Simulation summary

In2GeS [I-42d] by r2SCANh -> cell volume per atom 27.6 Å³ per atom
perovskite GdTiO3 by r2SCAN+rVV10 -> cell volume per atom 11.6 Å³ per atom
Ni8Ge [I4/mmm] by r2SCAN+rVV10 -> cell volume per atom 10.7 Å³ per atom
hafnium zirconium oxide (Hf7ZrO16) [P1] by r²SCAN -> cell volume per atom 11.2 Å³ per atom
Rb2MgGeTe4 [I-42m] by r2SCAN+rVV10 -> cell volume per atom 34.6 Å³ per atom
magnesium platinum oxide (Mg2Pt3O8) [R-3m] by r²SCAN -> cell volume per atom 11.7 Å³ per atom
Na-Li-Pb compound NaLi2Pb3 [P6/mmm] by r²SCAN -> cell volume per atom 27.6 Å³ per atom
Zr-Cd compound Zr2Cd [I4/mmm] by r²SCAN -> cell volume per atom 22.2 Å³ per atom